Computed values

* InGaZnO4 (amorphous, low density, 5.53 g/cm³), Ga atom (bonded to 5 O; 3.67 Å from the defect) at interstitial H (charge -1; as H on metal; nearest metals In at 1.9 Å, In at 2.0 Å, Zn at 2.2 Å, Ga at 3.2 Å and Zn at 3.3 Å): r²SCAN (remark: not checked against measurements; a learned potential made the glass; usually not the lowest form at this charge; without the cell's charged background, about 0.2 eV higher per unit of positive charge; with the core hole its sign may differ) initial-state Ga 1s binding energy relative to the average for gallium in the defect-free film 0.29 eV, ΔE_B(Ga 1s, initial state) with respect to the same site in the defect-free cell -0.16 eV